{"formula": "Ga2In2P3As", "sg": "#25", "case": "neutral antisite indium on the arsenic sublattice, periodic cell with 32 atoms", "xc": "PBEsol", "mean outward shift of the defect site's first shell of neighbours [Å]": 0.076, "largest shift of a host atom [Å]": 0.341}
{"formula": "ordered Hf0.8Zr0.2N", "sg": "#166", "case": "neutral nitrogen vacancy (site 3 of 3), periodic cell with 30 atoms", "xc": "PBE", "mean outward shift of the defect site's first shell of neighbours [Å]": 0.047, "largest shift of a host atom [Å]": 0.054}
{"formula": "Os2CsO6", "sg": "#141", "case": "neutral cesium vacancy, periodic cell with 36 atoms", "xc": "PBEsol", "mean outward shift of the defect site's first shell of neighbours [Å]": 0.055, "largest shift of a host atom [Å]": 0.159}
{"formula": "Al2Zr4CN", "sg": "#164", "case": "neutral nitrogen vacancy, periodic cell with 32 atoms", "xc": "PBEsol", "mean outward shift of the defect site's first shell of neighbours [Å]": 0.061, "largest shift of a host atom [Å]": 0.063}
{"formula": "Al3AsSb2", "sg": "#115", "case": "neutral arsenic vacancy, periodic cell with 24 atoms", "xc": "PBE", "mean outward shift of the defect site's first shell of neighbours [Å]": -0.096, "largest shift of a host atom [Å]": 1.021}
{"formula": "Hf5SiN8", "sg": "#216", "case": "neutral hafnium vacancy (4-fold site), periodic cell with 28 atoms", "xc": "PBE", "mean outward shift of the defect site's first shell of neighbours [Å]": 0.122, "largest shift of a host atom [Å]": 0.122}
{"formula": "TiSiC2", "sg": "#156", "case": "neutral antisite carbon on the silicon sublattice (site 1 of 2), periodic cell with 32 atoms", "xc": "r2SCAN", "mean outward shift of the defect site's first shell of neighbours [Å]": -0.178, "largest shift of a host atom [Å]": 0.181}
{"formula": "Cd5S3SeTe", "sg": "Cm", "case": "neutral Cd vacancy (site 4 of 5), 30-atom cell", "xc": "PBEsol", "mean outward shift of the defect site's first shell of neighbours [Å]": -0.093, "largest shift of a host atom [Å]": 0.365}
{"formula": "Hf4TiCN4", "sg": "Cm", "case": "neutral C-on-N antisite (site 3 of 4), 30-atom cell", "xc": "PBE", "mean outward shift of the defect site's first shell of neighbours [Å]": -0.018, "largest shift of a host atom [Å]": 0.023}
{"formula": "SnAlLi5Ag", "sg": "#160", "case": "neutral antisite silver on the tin sublattice, periodic cell with 32 atoms", "xc": "PBEsol", "mean outward shift of the defect site's first shell of neighbours [Å]": 0.001, "largest shift of a host atom [Å]": 0.079}
{"formula": "Al3PAs2", "sg": "P3m1", "case": "neutral Al vacancy (site 1 of 6), 36-atom cell", "xc": "PBE", "mean outward shift of the defect site's first shell of neighbours [Å]": -0.014, "largest shift of a host atom [Å]": 0.238}
{"formula": "Mg4GeSiO8", "sg": "#156", "case": "neutral antisite silicon on the magnesium sublattice (site 2 of 2), periodic cell with 28 atoms", "xc": "PBEsol", "mean outward shift of the defect site's first shell of neighbours [Å]": 0.039, "largest shift of a host atom [Å]": 0.131}
{"formula": "ordered Sc0.5In0.5N", "sg": "#10", "case": "neutral indium vacancy (site 1 of 2), periodic cell with 24 atoms", "xc": "PBEsol", "mean outward shift of the defect site's first shell of neighbours [Å]": 0.094, "largest shift of a host atom [Å]": 0.113}
{"formula": "Ge5Si7", "sg": "#1", "case": "neutral germanium vacancy (site 4 of 5), periodic cell with 24 atoms", "xc": "PBEsol", "mean outward shift of the defect site's first shell of neighbours [Å]": -0.171, "largest shift of a host atom [Å]": 0.397}
{"formula": "ZnCdSSe", "sg": "#156", "case": "neutral antisite selenium on the sulfur sublattice, -1.5% biaxial strain in the (0001) plane of the ordered structure, 36-atom supercell", "xc": "LDA", "mean outward shift of the defect site's first shell of neighbours [Å]": 0.088, "largest shift of a host atom [Å]": 0.089}
{"formula": "VTiCN", "sg": "#123", "case": "neutral antisite nitrogen on the carbon sublattice, periodic cell with 32 atoms", "xc": "r2SCAN", "mean outward shift of the defect site's first shell of neighbours [Å]": 0.063, "largest shift of a host atom [Å]": 0.112}
{"formula": "HfGeO4", "sg": "#65", "case": "neutral hafnium vacancy, periodic cell with 48 atoms", "xc": "PBE", "mean outward shift of the defect site's first shell of neighbours [Å]": 0.118, "largest shift of a host atom [Å]": 0.252}
{"formula": "MoWS2Se2", "sg": "#156", "case": "neutral sulfur vacancy (site 4 of 4), periodic cell with 36 atoms", "xc": "r²SCAN+D3(BJ)", "mean outward shift of the defect site's first shell of neighbours [Å]": -0.041, "largest shift of a host atom [Å]": 0.041}
{"formula": "ordered Ga0.5Al0.5N", "sg": "#156", "case": "neutral gallium vacancy, periodic cell with 36 atoms", "xc": "PBE", "mean outward shift of the defect site's first shell of neighbours [Å]": 0.165, "largest shift of a host atom [Å]": 0.186}
{"formula": "ReTa", "sg": "#65", "case": "neutral rhenium vacancy, periodic cell with 32 atoms", "xc": "LDA", "mean outward shift of the defect site's first shell of neighbours [Å]": -0.013, "largest shift of a host atom [Å]": 0.048}
{"formula": "ordered AlAs0.75Sb0.25", "sg": "#38", "case": "neutral aluminum vacancy (next to 4 As), periodic cell with 32 atoms", "xc": "PBE", "mean outward shift of the defect site's first shell of neighbours [Å]": -0.103, "largest shift of a host atom [Å]": 0.117}
{"formula": "ordered Ga0.5Al0.5As", "sg": "#8", "case": "neutral arsenic vacancy (site 2 of 4), biaxial ε∥ = -0.8% in (100) ({0001} in hexagonal indices), 32 atoms/cell", "xc": "PBEsol", "mean outward shift of the defect site's first shell of neighbours [Å]": -0.190, "largest shift of a host atom [Å]": 0.466}
{"formula": "CdPb5Te6", "sg": "#2", "case": "neutral lead vacancy (site 1 of 3), periodic cell with 24 atoms", "xc": "PBE", "mean outward shift of the defect site's first shell of neighbours [Å]": -0.025, "largest shift of a host atom [Å]": 0.238}
{"formula": "Sc4Y3N7", "sg": "C2/m", "case": "neutral Y vacancy (site 2 of 2), 42-atom cell", "xc": "r2SCAN", "mean outward shift of the defect site's first shell of neighbours [Å]": 0.161, "largest shift of a host atom [Å]": 0.175}